Simulation summary

compound  method  E − E_hcp [meV per atom]
copper (Cu)  EAM (force field)  -7.92